Calculated properties

At the B3LYP-D4/C-PCM level, the first activated complex formed as HF splits the silicon–oxygen bond of Si(OSiH3)F2-OSiH3 (a cluster mimicking SiO2) in aqueous solution (1 further explicit water, etchant at 1 mol/L, associative path; at this point: Si-F forms and H transfer) shows a Si-O distance (bond to the leaving group) of 1.624 Å, a magnitude of the imaginary frequency of 188 cm-1, a Si-F distance (forming bond) of 2.049 Å and an angle between the forming bond and the bond to the leaving group of 85 degrees.

According to B3LYP-D4/C-PCM, the first transition state in the aqueous cleavage of the Si-O bond of Si(CH3)(OH)2-OSi(OH)3 (a cluster model of a low-k organosilicate) by F⁻ (3 further explicit waters, etchant at 1 mol/L, associative path; at this point: Si-F forms) has a Si-O distance (bond to the leaving group) of 1.654 Å, a magnitude of the imaginary frequency of 116 cm-1, a Si-F distance (forming bond) of 2.093 Å and an angle between the forming bond and the bond to the leaving group of 84 degrees.

At the B3LYP-D4/C-PCM level, the first transition state for cleavage of the Si–O bond in the SiO2 cluster model Si(OSiH3)2(OH)-OSiH3 by H2PO4⁻ in aqueous solution (3 further explicit waters, etchant at 1 mol/L, associative path; at this point: Si-O forms) shows a Si-O distance (bond to the leaving group) of 1.645 Å, a magnitude of the imaginary frequency of 86 cm-1, a Si-O distance (forming bond) of 2.172 Å and an angle between the forming bond and the bond to the leaving group of 81 degrees.

According to B3LYP-D4/C-PCM, the second intermediate in the aqueous cleavage of the Si-O bond of Si(OSiH3)2F-OSiH3 (a cluster model of SiO2) by F⁻ (3 further explicit waters, etchant at 1 mol/L, associative path; at this point: adduct) has a Si-O distance (bond to the leaving group) of 1.722 Å.

According to B3LYP-D4/C-PCM, the first transition state in the aqueous cleavage of the Si-O bond of SiF3-OAs(OH)2 (a cluster model of arsenic-doped oxide) by H3PO4 (3 further explicit waters, etchant at 1 mol/L, associative path; at this point: Si-O forms) has a Si-O distance (bond to the leaving group) of 1.602 Å, a magnitude of the imaginary frequency of 174 cm-1, a Si-O distance (forming bond) of 2.251 Å and an angle between the forming bond and the bond to the leaving group of 85 degrees.

According to B3LYP-D4/C-PCM, the intermediate in the aqueous cleavage of the Si-O bond of Si(OH)F2-OSiH3 (a cluster model of SiO2) by water (helped by F⁻) (3 further explicit waters, etchant at 1 mol/L, associative path; at this point: adduct) has a Si-O distance (bond to the leaving group) of 1.688 Å.

According to B3LYP-D4/C-PCM, the intermediate in the aqueous cleavage of the Si-O bond of Si(CH2NH2)(OH)2-OSiH3 (a cluster model of a low-k film or a silane's monolayer) by HF (3 further explicit waters, etchant at 1 mol/L, associative path; at this point: adduct) has a Si-O distance (bond to the leaving group) of 1.782 Å, a Si-F distance (new bond) of 1.743 Å and an angle between the new bond and the bond to the leaving group of 179 degrees.

At the ωB97X-D3(BJ) level, gaseous Si(O)H (name: hydridooxosilicon) shows a Si-O distance of 1.522 Å, a Si-H distance of 1.523 Å and a H-Si-O angle of 119 degrees.

According to B3LYP-D4/C-PCM, the first intermediate in the aqueous cleavage of the Si-O bond of Si(OH)3-OAl(OH)3⁻ (a cluster model of a silicate of Al) by acid hydrolysis with H3O⁺ (3 further explicit waters, etchant at 1 mol/L, associative path; at this point: adduct) has a Si-O distance (bond to the leaving group) of 1.779 Å.

At the B3LYP-D4/C-PCM level, the second TS in the aqueous Si-O bond-breaking reaction between H2SO4 and the SiF3-OSi(OH)3 cluster model of SiO2 (3 further explicit waters, etchant at 1 mol/L, its parts already together, associative path; at this point: Si-O forms) shows a Si-O distance (bond to the leaving group) of 1.664 Å, a magnitude of the imaginary frequency of 40 cm-1, a Si-O distance (forming bond) of 2.617 Å and an angle between the forming bond and the bond to the leaving group of 81 degrees.

At the B3LYP-D4/C-PCM level, the first intermediate of Si–O bond scission in Si(OSiH3)(OH)F-OSiH3 (SiO2 cluster model) by H3PO4 in water (3 further explicit waters, etchant at 1 mol/L, associative path; at this point: adduct) shows a Si-O distance (bond to the leaving group) of 1.681 Å.

According to B3LYP-D4/C-PCM, the third intermediate in the aqueous cleavage of the Si-O bond of Si(OSiH3)F2-OSiH3 (a cluster model of SiO2) by H3PO4 with H3O⁺ (3 further explicit waters, etchant at 1 mol/L, its parts already together, associative path; at this point: adduct) has a Si-O distance (bond to the leaving group) of 1.900 Å.

At the B3LYP-D4/C-PCM level, the first intermediate in the aqueous cleavage of the Si-O bond of Si(OH)3-OSiH3 (a cluster model of SiO2) by HF (1 further explicit water, etchant at 1 mol/L, associative path; at this point: adduct) shows a Si-O distance (bond to the leaving group) of 1.653 Å, a Si-F distance (new bond) of 1.700 Å and an angle between the new bond and the bond to the leaving group of 95 degrees.

At the B3LYP-D4/C-PCM level, the third transition state in the aqueous cleavage of the Si-O bond of Si(CH(CH3)2)(OH)2-OSiH3 (a cluster model of a low-k film or a silane's monolayer) by HF (3 further explicit waters, etchant at 1 mol/L, associative path; at this point: Si-O breaks) shows a Si-O distance (bond to the leaving group) of 2.341 Å and a magnitude of the imaginary frequency of 114 cm-1.

According to B3LYP-D4/C-PCM, the second intermediate in the aqueous cleavage of the Si-O bond of Si(OH)2F-OSi(OH)3 (a cluster model of SiO2) by H2O2 (keeping its O-O bond) (3 further explicit waters, etchant at 1 mol/L, associative path; at this point: adduct) has a Si-O distance (bond to the leaving group) of 1.844 Å.

At the B3LYP-D4/C-PCM level, the first activated complex formed as HF splits the silicon–oxygen bond of Si(OSiH3)(OH)2-OSiH3 (a cluster mimicking SiO2) in aqueous solution (4 further explicit waters, etchant at 1 mol/L, associative path; at this point: Si-F forms) shows a Si-O distance (bond to the leaving group) of 1.633 Å, a magnitude of the imaginary frequency of 148 cm-1, a Si-F distance (forming bond) of 2.263 Å and an angle between the forming bond and the bond to the leaving group of 83 degrees.

According to ωB97X-D3(BJ), the product complex of the gas-phase reaction Si(CH3)3(N(CH3)2) + HOSiH2OSiH2OH → Si(CH3)3(OSiH2OSiH2OH) + HN(CH3)2 (singlet; path: proton relay through the neighboring OH; second reactant: a molecular model of a pair of neighbouring silanols; surface modeled: silica) has a Si-O distance (bond that the reaction forms) of 1.67 Å, a Si-O Mayer bond order (bond that the reaction forms) of 1.00, a H-N distance (bond that the reaction forms) of 1.02 Å, a H-N Mayer bond order (bond that the reaction forms) of 0.95, a H-O distance (bond that the reaction forms) of 1.00 Å and a H-O Mayer bond order (bond that the reaction forms) of 0.85.

According to B3LYP-D4/C-PCM, the first transition state in the aqueous cleavage of the Si-O bond of Si(OH)2-O in the ring Si(OH)2O(SiH2O)4 (a cluster model of SiO2) by OH⁻ (3 further explicit waters, etchant at 1 mol/L, associative path; at this point: Si-O forms and H transfer) has a Si-O distance (bond to the leaving group) of 1.644 Å, a magnitude of the imaginary frequency of 197 cm-1, a Si-O distance (forming bond) of 2.381 Å and an angle between the forming bond and the bond to the leaving group of 85 degrees.

At the B3LYP-D4/C-PCM level, the intermediate in the aqueous cleavage of the Si-O bond of Si(OH)3-OAl(OH)3⁻ (a cluster model of a silicate of Al) by F⁻ (3 further explicit waters, etchant at 1 mol/L, associative path; at this point: adduct) (remark: continuum solvation is poor at so high a charge) shows a Si-O distance (bond to the leaving group) of 1.629 Å, a Si-F distance (new bond) of 1.894 Å and an angle between the new bond and the bond to the leaving group of 89 degrees.

According to B3LYP-D4/C-PCM, the second transition state for cleavage of the Si–O bond in the SiO2 cluster model Si(OSiH3)F2-OSiH3 by HF2⁻ in water (3 further explicit waters, etchant at 1 mol/L, associative path; at this point: Si-F forms and 3 H transfers) has a Si-O distance (bond to the leaving group) of 1.684 Å, a magnitude of the imaginary frequency of 141 cm-1, a Si-F distance (forming bond) of 2.204 Å and an angle between the forming bond and the bond to the leaving group of 177 degrees.

According to B3LYP-D4/C-PCM, the intermediate in the aqueous cleavage of the Si-O bond of Si(OH)2F-OSi(OH)3 (a cluster model of SiO2) by water (helped by ethylenediamine) (3 further explicit waters, etchant at 1 mol/L, associative path; at this point: adduct) has a Si-O distance (bond to the leaving group) of 1.726 Å.

According to B3LYP-D4/C-PCM, the first intermediate in the aqueous cleavage of the Si-O bond of Si(CH(CH3)2)(OH)2-OSiH3 (a cluster model of a low-k film or a silane's monolayer) by HF with H3O⁺ (3 further explicit waters, etchant at 1 mol/L, its parts already together, associative path; at this point: adduct) has a Si-O distance (bond to the leaving group) of 1.654 Å, a Si-F distance (new bond) of 1.708 Å and an angle between the new bond and the bond to the leaving group of 94 degrees.

At the B3LYP-D4/C-PCM level, the second intermediate in the aqueous cleavage of the Si-O bond of SiH2(OSiH3)-OSiH3 (a cluster model of hydrogen silsesquioxane) by water (3 further explicit waters, in pure water, associative path; at this point: adduct) shows a Si-O distance (bond to the leaving group) of 1.890 Å.

According to B3LYP-D4/C-PCM, the first transition state in the aqueous cleavage of the Si-O bond of SiF2-O in the ring SiF2O(SiH2O)2 (a cluster model of strained SiO2) by water (3 further explicit waters, in pure water, associative path; at this point: Si-O forms) has a Si-O distance (bond to the leaving group) of 1.638 Å, a magnitude of the imaginary frequency of 111 cm-1, a Si-O distance (forming bond) of 2.250 Å and an angle between the forming bond and the bond to the leaving group of 81 degrees.

According to B3LYP-D4/C-PCM, the intermediate in the aqueous cleavage of the Si-O bond of Si(C3H7)(OH)2-OSiH3 (a cluster model of a low-k film or a silane's monolayer) by water (helped by H3PO4) (3 further explicit waters, etchant at 1 mol/L, associative path; at this point: adduct) has a Si-O distance (bond to the leaving group) of 1.726 Å.

According to B3LYP-D4/C-PCM, the intermediate in the aqueous cleavage of the Si-O bond of Si(OH)3-OSiH3 (a cluster model of SiO2) by water (helped by NH3) (3 further explicit waters, etchant at 1 mol/L, associative path; at this point: adduct) has a Si-O distance (bond to the leaving group) of 1.777 Å.

At the B3LYP-D4/C-PCM level, the second transition state for cleavage of the Si–O bond in the SiO2 cluster model Si(OH)3-OSi(OH)3 by OH⁻ in water (6 further explicit waters, etchant at 1 mol/L, associative path; at this point: 2 H transfers) shows a Si-O distance (bond to the leaving group) of 1.656 Å and a magnitude of the imaginary frequency of 1034 cm-1.

At the B3LYP-D4/C-PCM level, the second transition state in the aqueous cleavage of the Si-O bond of Si(OH)2F-OSiH3 (a cluster model of SiO2) by acid hydrolysis with H3O⁺ (6 further explicit waters, etchant at 1 mol/L, associative path; at this point: H transfer) shows a Si-O distance (bond to the leaving group) of 1.751 Å and a magnitude of the imaginary frequency of 492 cm-1.

At the B3LYP-D4/C-PCM level, the second transition state in the aqueous cleavage of the Si-O bond of Si(OH)-O at a corner of the prism Si6O9, on the edge between its two triangles, whose other corners bear H (a cluster model of SiO2) by acid hydrolysis with H3O⁺ (3 further explicit waters, etchant at 1 mol/L, associative path; at this point: H transfer) shows a Si-O distance (bond to the leaving group) of 1.851 Å and a magnitude of the imaginary frequency of 466 cm-1.

According to B3LYP-D4/C-PCM, aqueous Si(CH3)2-O in the ring Si(CH3)2O(SiH2O)2 (before any attack on the bond shown by the dash) has a Si-O distance (bond to the leaving group) of 1.667 Å.

According to B3LYP-D4/C-PCM, the third transition state in the aqueous cleavage of the Si-O bond of Si(OSiH3)2F-OSiH3 (a cluster model of SiO2) by H2O2 (keeping its O-O bond) (3 further explicit waters, etchant at 1 mol/L, associative path; at this point: Si-O breaks) has a Si-O distance (bond to the leaving group) of 2.316 Å and a magnitude of the imaginary frequency of 123 cm-1.

At the B3LYP-D4/C-PCM level, the second transition state for cleavage of the Si–O bond in the SiO2 cluster model Si(OSiH3)2(OCH3)-OSiH3 by HF2⁻ in water (3 further explicit waters, etchant at 1 mol/L, associative path; at this point: Si-O breaks and H transfer) shows a Si-O distance (bond to the leaving group) of 2.353 Å and a magnitude of the imaginary frequency of 127 cm-1.